Within r²SCAN, Bi substituting for Ta in Ba₃Ta₄O₁₂ (Im3̄m, #229) (1/8 substitution) is found to have a lattice constant a of 8.213 Å, a mean distance from the doped site to its 6 nearest neighbours of 2.243 Å and a change in volume per atom of 4.644 %.
Within r²SCAN, La₄BiAsSe₂ (P2/m, #10) is found to have a lattice constant a of 7.641 Å, a lattice constant b of 4.438 Å, a lattice constant c of 7.739 Å and a β of the conventional cell of 109.5 °.
Within r²SCAN, N substituting for Te in merenskyite (PdTe₂) (1/18 substitution) is found to have a lattice constant a of 4.004 Å, a lattice constant c of 5.283 Å, a mean distance from the doped site to its 3 nearest neighbours of 2.134 Å and a change in volume per atom of -2.075 %.
Ga₂Al₄N₃P₃ (P3m1, #156) was studied in r²SCAN, where its lattice constant a equals 3.500 Å and its lattice constant c equals 17.13 Å.
SrNbNO₂ (Ima2, #46) was studied in r²SCAN, where its lattice constant a equals 7.997 Å, its lattice constant b equals 5.767 Å and its lattice constant c equals 5.832 Å.
Within GGA-PBEsol, Sb substituting for Sn (site 3 of 3) in ScMn₆Sn₆ (P6/mmm, #191) (1/18 substitution) is found to have a lattice constant a of 5.323 Å, a lattice constant c of 8.804 Å, a mean distance from the doped site to its 14 nearest neighbours of 3.073 Å and a change in volume per atom of -0.061 %.
Co substituting for Rh in MgRh₂NiC (P4/mmm, #123) (1/12 substitution) was studied in r²SCAN, where its lattice constant a equals 4.021 Å, its lattice constant c equals 3.767 Å, its mean distance from the doped site to its 2 nearest neighbours equals 1.902 Å and its change in volume per atom equals -1.089 %.
Within GGA-PBEsol, Sn substituting for Al in VMnFeAl (F-43m) (1 in 8) is found to have a lattice constant a of 5.715 Å, a mean distance from the doped site to its 8 nearest neighbours of 2.536 Å and a change in volume per atom of 1.504 %.
CoNi₄Si₁₀ (C2/m, #12) was studied in r²SCAN, where its lattice constant a equals 6.560 Å, its lattice constant b equals 3.785 Å and its lattice constant c equals 15.63 Å.
Re substituting for Mn in MnFeSi2 (Fm-3m) (1 in 8) was studied in r²SCAN, where its lattice constant a equals 5.524 Å, its mean distance from the doped site to its 8 nearest neighbours equals 2.463 Å and its change in volume per atom equals 2.007 %.
Within GGA-PBEsol, Mn substituting for Ni in NiSi2 (I4/mmm) (under -0.75% of biaxial strain in the (001) plane, 1 in 8) is found to have a lattice constant a of 3.783 Å, a lattice constant c of 5.399 Å, a mean distance from the doped site to its 8 nearest neighbours of 2.284 Å and a change in volume per atom of -0.880 %.
Ag substituting for Fe (site 2 of 4) in Fe13Ge3 (Pm-3m) (1 in 26) was studied in r²SCAN, where its lattice constant a equals 5.801 Å, its mean distance from the doped site to its 8 nearest neighbours equals 2.568 Å and its change in volume per atom equals 1.673 %.